First-principles data

Task: estimate the r2SCAN result for DyPdGe (Pmmn).
Answer: average Bader volume per Dy atom 16.3 Å3, average Bader volume per Pd atom 21.5 Å3 and average Bader volume per Ge atom 20.0 Å3

Q: What does r2SCAN+U give for K2CoBr2F2 (C2/m)?
A: The average Bader volume per K atom is 20.4 Å3, the average Bader volume per Co atom is 11.2 Å3, the average Bader volume per Br atom is 38.0 Å3 and the average Bader volume per F atom is 15.6 Å3.